RPBE//r2SCAN+rVV10 predicts that the reaction MoCl5 → MoCl4* + Cl* (dissociative adsorption) on bare Cu(111) (0.88 nm² cell) (remark: not checked against measurements) has an adsorption energy prior to reaction, negative for binding of -0.82 eV, a reaction energy relative to the separated reactants of -0.76 eV and an energy change from the separated reactants to the product, at the best site located of -0.84 eV.

HSE06 predicts that wurtzite Al$_{0.67}$Sc$_{0.33}$N with Hf on 4.17% of the cation sites and C on 4.17% of the anion sites (no applied stress, one SQS realization with cell contents Al$_{30}$Sc$_{16}$Hf$_{2}$C$_{2}$N$_{46}$) has a static relative permittivity ε$_{r}$ normal to c at constant strain of 9.64 and a static dielectric constant along c at fixed strain of 14.78.

r2SCAN-D4//ωB97X-D3(BJ) gives the gas-phase dissociation InMe2(OSiH3) → InMe2 + SiH3O (remark: not checked against measurements) a D_0 of 4.09 eV.

transition-state theory on r2SCAN+rVV10 gives bis(tert-butylimido)bis(dimethylamido)molybdenum adsorbed on a full inhibitor layer of (dimethylamino)trimethylsilane (bound by SiMe3(NMe2) + H* → SiC3H9* + C2H7N; 2.7 per nm²) on OH-terminated amorphous Al$_{2}$O$_{3}$ (7.2 OH nm⁻²) (lateral cell area: 1.11 nm²) (remark: not checked against measurements; crowded by its periodic images; one patch of a glass that a learned potential made; the slab has a lower form; with estimated vibrations) an activation energy of non-dissociative desorption at 250 °C (Arrhenius) of 0.77 eV, a log10 of the pre-exponential factor for molecular desorption in s⁻¹ at 250 °C of 19.7, a log10[k$_{des}$,mol (s⁻¹)] at 150 °C of 10.5 and a log10[k$_{des}$,mol (s⁻¹)] at 250 °C of 12.3.

RPBE//rev-vdW-DF2 gives the reaction Co(tmeda)Cl* → CoCl* + tmeda* on Co/Si-terminated CoSi(100) (tmeda: tetramethylethylenediamine) (remark: this method puts whole depositions too far uphill) a ΔE$_{r}$ (each adsorbed species calculated separately) of 0.03 eV.

r2SCAN + transition-state theory predicts that H_O in a-GaZnO (Ga:Zn = 2:1) (site-averaged) (remark: a learned potential made the glass; not checked against measurements) has a log10 rate constant (s⁻¹) at 100 °C for transfer of H from metal to oxygen forming OH, lowest-barrier path, charge state +1 of -3.2, a log10 rate constant (s⁻¹) at 250 °C for transfer of H from metal to oxygen forming OH, lowest-barrier path, charge state +1 of 1.4 and a log10 rate constant (s⁻¹) at 400 °C for transfer of H from metal to oxygen forming OH, lowest-barrier path, charge state +1 of 4.0.

RPBE//rev-vdW-DF2 predicts that dissociation of adsorbed Al(CH$_{3}$)$_{2}$Cl into Al(CH$_{3}$)$_{2}$* and Cl* on Al-terminated θ-CuAl$_{2}$(001) has a barrier height from the adsorbed reactant to the transition state of 0.37 eV and an apparent activation energy relative to the gas-phase reactant of -0.20 eV.

r2SCAN gives wurtzite GaN with In on 33.3% of the cation sites ((0001) film at -2% biaxial strain, one quasi-random Ga32In16N48 cell) (remark: the same calculation in r2SCAN+rVV10 missed its lab check) an ε∞ (E ⊥ c) of 5.96 and an ε$_{∞}$ parallel to c of 6.33.

HSE06 on r2SCAN geometries gives an In atom (bonded to 3 O and 1 H; to 4 O without the defect; 1.87 Å from the defect) at an O vacancy holding one H (charge +1; as H on metal; the missing O was bonded to 2 In and 1 Ga; nearest metals Ga at 1.9 Å, In at 2.4 Å, In at 2.9 Å, Zn at 3.3 Å and Zn at 4.0 Å) in low-density amorphous InGaZnO$_{4}$ (4.75 g/cm³) (remark: such values missed their lab check, which had only other elements; a learned potential made the glass) a C_Q (e²qQ/h) of ¹¹⁵In of 345 MHz.

PBEsol on r2SCAN+rVV10 geometries predicts that a free-standing HfO$_{2}$ slab (parent phase: polar orthorhombic Pca21, orientation: (001), cation layers: 6) (slab at +3% equibiaxial strain, polar axis along [001], coverage of 1 OH⁻ (positive face) and 1 H⁺ (negative face) per 28 Å²) (remark: not checked against measurements; sensitive to the arrangement of H) has a vacuum level (VL) offset of the +P face with respect to the −P face of 0.55 eV.

PBEsol gives a 5-atom Cu cluster on monolayer 1T-SnS2 (lowest form found, unreacted with the surface) (remark: the same calculation in r2SCAN+rVV10 missed its lab check; rests on an intact structure that is metastable against reacting with the surface) a binding energy per atom relative to isolated adatoms (positive = bound) of -0.30 eV, an energy required to detach a single atom from the cluster onto the bare surface as an isolated adatom of 0.21 eV, a formation energy per metal atom (reference: bulk metal) of 1.02 eV and a binding energy per atom relative to free atoms (positive = bound) of 3.05 eV.

rev-vdW-DF2 predicts that a vanadium atom replacing one tungsten atom in a freestanding 2H-phase WSe$_{2}$ monolayer biaxially stretched by 4% (remark: not checked against measurements) has a formation energy in the neutral charge state with bulk bcc V and bcc W as references of -0.31 eV.

rev-vdW-DF2 predicts that the O-transfer step from adsorbed CF$_{2}$O to the Ir(111) surface, CF$_{2}$O* → CF$_{2}$* + O* (remark: not checked against measurements) has a ΔE$_{r}$ (each adsorbed species calculated separately) of 0.01 eV.

r2SCAN+rVV10 gives an isolated AlN(11$\bar{2}$0) slab of 16 cation planes built from the P6_3mc wurtzite phase (clean surface) (remark: not checked against measurements) a mean Bader charge of the cations in cation layer 1, counted inward from the surface and averaged over the two faces of 2.35 e, a mean Bader charge of the cations in cation layer 2, counted inward from the surface and averaged over the two faces of 2.42 e, a mean Bader charge of the cations in cation layer 3, counted inward from the surface and averaged over the two faces of 2.41 e, a mean Bader charge of the cations in cation layer 4, counted inward from the surface and averaged over the two faces of 2.42 e, a mean Bader charge of the cations in cation layer 5, counted inward from the surface and averaged over the two faces of 2.42 e and a mean Bader charge of the cations in cation layer 6, counted inward from the surface and averaged over the two faces of 2.42 e.

HSE06-D3(BJ)//r2SCAN+rVV10 predicts that the etch step (*Si)3SiF + MeOH(g) → (*Si)3Si(OCH3) + HF(g) (MeOH replacing F) on Si(111) surface with each topmost Si atom bonded to one F atom (periodic slab with a lateral area of 1.15 nm²) (remark: not checked against measurements) has a pre-reaction adsorption energy (negative = favorable) of -0.27 eV, a reaction energy from separated reactants to separated products of 0.05 eV, a reaction energy from separated reactants to adsorbed products of -0.09 eV and a desorption energy E$_{des}$ of the volatile product of 0.14 eV.

ωB97M-V/SMD//B3LYP-D4 gives the aqueous cleavage of the Si-N bond of Si(OH)3-NHSi(CH3)3 (a cluster model of SiCN) by acid hydrolysis with H3O⁺ (3 further explicit waters, etchant at 1 mol/L, associative path) (remark: this method missed its lab check; the vibrations don't confirm a saddle) a Gibbs free energy of the first transition state (Si-O bond formation) relative to the separated reactants at 25 °C of 21.4 kJ/mol.

ωB97M-V//ωB97X-D3(BJ) gives dissociative electron attachment to gas-phase SnH$_{3}$Cl yielding Cl⁻ and SnH$_{3}$ (remark: not checked against measurements) a thermodynamic energy threshold E$_{thr}$ at 0 K of 0.37 eV.

LAK on r2SCAN geometries predicts that an In atom (neighbours O at 2.05, 2.14, 2.16 and 2.25 Å; nearest metal In at 3.38 Å; 1.98 Å from the defect) at an O vacancy (charge +1; the missing O was bonded to 2 In and 1 Ga; nearest metals In at 1.9 Å, In at 2.0 Å, Ga at 2.8 Å, In at 3.2 Å and In at 4.0 Å) in non-crystalline In–Ga–Zn oxide with [In]:[Ga]:[Zn] = 4:1:1 (remark: not checked against measurements; a learned potential made the glass; it may ionize in a larger cell; the isotropic part lacks core polarization; this form is never the stable one in HSE06) has an isotropic ¹¹⁵In HFCC of 1488 MHz, a ¹¹⁵In A-tensor principal value (smallest by absolute value) of 1431 MHz, an A$_{mid}$(¹¹⁵In) (hyperfine principal value of intermediate magnitude) of 1433 MHz and a largest-magnitude eigenvalue of the In-115 hyperfine matrix of 1601 MHz.

r2SCAN+rVV10 predicts that C2H2 adsorbed on hydroxylated monoclinic ZrO2(-111), with 4.5 bridging OH per nm² (coverage 0.75 per nm², intact) (remark: a bond of the surface opens) has an E$_{vac}$(after adsorption) − E$_{vac}$(before adsorption) of 0.00 eV.

r2SCAN gives phosphorus-doped germanium (Fd-3m) with a substitutional dopant concentration of 6.8×10²⁰ cm⁻³ (1.56 at.%) (regularly spaced neutral dopants, constrained to the pristine r2SCAN cell, no SO coupling, CBM assigned to the L point) (remark: not checked against measurements; the sampled k-points may miss some valleys) a Fermi level relative to the conduction band minimum of 0.380 eV.

rev-vdW-DF2 predicts that the surface reaction CH$_{2}$NCH$_{2}$CH$_{2}$N_ads → CHNCH$_{2}$CH$_{2}$N_ads + H_ads on NiAl(110), Al/Ni termination (remark: not checked against measurements) has a ΔE$_{r}$ (each adsorbed species calculated separately) of -0.02 eV.

CCSD(T)//ωB97X-D3(BJ) gives the vapor-phase elimination of atomic Cl from SiHClBr to give SiHBr (remark: not checked against measurements) a D_0 of 3.26 eV.

rev-vdW-DF2 gives As_Si in Ti$_{5}$Si$_{3}$(0001) (Si/Ti-terminated, site depth 5.1 Å) (remark: this method missed its lab check on pure metals) an energy change on replacing one silicon atom with arsenic drawn from gaseous AsH$_{3}$ less 3/2 H$_{2}$, the removed atom going to solid silicon of -1.27 eV.

DD-PBE0 on r2SCAN geometries gives a-SiO$_{2}$ (low density) containing one interstitial Mg atom (E$_{F}$ − E$_{VBM}$ = E$_{g}$/2) (remark: not checked against measurements; the glass is a bond-switching model) a lowest-energy charge state of 2 e.

r2SCAN+rVV10 predicts that the band of the bend of GeH bonded to three Ge (4 modes per cell) at the reacting site before the step SiH3* → SiH* + H2(g) (at two bonded surface atoms (Ge-SiH3 and Ge-H)) on otherwise H-saturated Ge(110) surface (lateral cell size 1.4 nm²) has a harmonic frequency ω of the band's lowest-frequency mode of 557 cm^-1 and an ω$_{harm}$ (highest mode of the band) of 599 cm^-1.

PBEsol with a finer k-mesh on r2SCAN+rVV10 geometries gives a shorted thin-film capacitor of wurtzite-structured AlN(0001) with C-terminated TaC(111) as top and bottom electrodes (single-domain film of 8 cation layers, sharp interfaces, rocksalt TaC electrodes strained to the film lattice) (remark: the same calculation in HSE06 missed its lab check) an n-type SBH (polarization away from the interface) of 1.29 eV, a Φ$_{n}$ (P pointing toward the interface) of 2.87 eV, a p-type Schottky barrier with polarisation pointing away from the interface of 2.98 eV and a p-type SBH (polarization into the interface) of 1.39 eV.

transition-state theory on rev-vdW-DF2//r2SCAN+rVV10 gives the reaction Si3H8(g) + H* → SiH3* + Si2H6(g) (exchange with a surface group; the molecule's Si atom gives one of its own H atoms to the leaving group, and takes the surface's) at a surface Si atom on H-covered Si(001)-2×1, with one Ge atom just under the site (2.36 nm² cell) (remark: not checked against measurements; a higher saddle may lie on the way; a lower path may exist) a log10 of the rate coefficient in s⁻¹ for crossing the barrier out of the adsorbed state at 800 °C of 4.7 and a log10 of the rate coefficient in s⁻¹ for crossing the barrier out of the adsorbed state at 1000 °C of 5.9.

PBEsol gives ZrCuGa (P63/mmc) (remark: the lattice has imaginary phonons at 295 K in one or more functionals) an a-axis length of 4.1883 Å and a c-axis length of 6.3548 Å.

HISS + transition-state theory with r2SCAN prefactors gives O-site vacancy in 1:2 In:Ga amorphous oxide (cation atomic ratio) (180-atom model no. 7) (remark: a learned potential made the glass; not checked against measurements) an activation energy of the defect's diffusivity at charge +2, 100 to 400 °C of 2.62 eV and an Arrhenius pre-exponential of the diffusivity as log10(D$_{0}$ in cm²/s), q = +2, T = 100–400 °C of 0.3.

PBEsol + Boltzmann transport with a constant relaxation time predicts that YCd3 (Cmcm) (r2SCAN structure, axes c < a < b) (remark: the same calculation in r2SCAN missed its lab check on Hall coefficients for a constant mean free path; the mean Hall coefficient's sign depends on the scattering that is assumed) has an ordinary low-field Hall coefficient R$_{H}$ for B ∥ a at 295 K (negative for electrons) of -1.48 ×10⁻¹⁰ m³/C, an initial slope dρ_H/dB of the ordinary Hall resistivity for B ∥ b at 295 K (negative if electron-like) of -1.34 ×10⁻¹⁰ m³/C, a low-field ordinary Hall coefficient R$_{H}$ at 295 K for B ∥ c of 0.191 ×10⁻¹⁰ m³/C and an ordinary ⟨R$_{H}$⟩ (295 K, B → 0, orientation average) of -0.876 ×10⁻¹⁰ m³/C.

transition-state theory on r2SCAN+rVV10 (no better than guessing on published processes) gives the initial uptake of MoF6 after the inhibitor bis(dimethylamino)dimethylsilane (100 Pa; a full layer wherever it stays) on adsorbate-free W(110) against non-crystalline Si$_{3}$N$_{4}$ with 4.3 NH$_{2}$ and 4.3 NH per square nanometre (precursor supplied at 10 Pa) (remark: this method missed its lab check on sticking probabilities; first steps on ideal surfaces, not a film's selectivity; one patch of a glass that a learned potential made; the slab has a lower form; this approach missed its lab check on selectivity; uptake on W(110) may be too high) a log10(R_W(110)/R_Si$_{3}$N$_{4}$) for uptake at 250 °C of 0.2 and a log10(R_W(110)/R_Si$_{3}$N$_{4}$) for uptake at 400 °C of 1.0.

optB88-vdW//rev-vdW-DF2 predicts that TiI4 adsorbed on Si-terminated C54-TiSi2(111) precovered with 17.6 Ti per nm² (1.36 nm² cell) (remark: the same calculation in rev-vdW-DF2 missed its lab check on clean surfaces; an adsorbed state may be short-lived; it may split as it lands) has an adsorption energy E$_{ads}$ (negative = bound) of -6.39 eV.